When O-doped Σ9 (221)[1-10] symmetric tilt grain boundary of fcc Cu (ground-state interstitial site, Γ = 1/0.77 atoms/nm²) is calculated with r²SCAN (remark: this method missed its lab check), the energy of the segregated solute minus that of the solute on an interstitial site in bulk Cu is -0.91 eV.